DFT results

r²SCAN gives Ti substituting for Al at the (211) twin boundary in θ-CuAl2 (solute coverage of 1.36 nm⁻²) (remark: may include another fault beside the boundary) a minimum Ti–Cu separation of 2.66 Å, a minimum Ti–Al separation of 2.67 Å, a titanium solute charge by Bader partitioning of 1.21 e and a normal expansion relative to the clean grain boundary of 0.02 Å.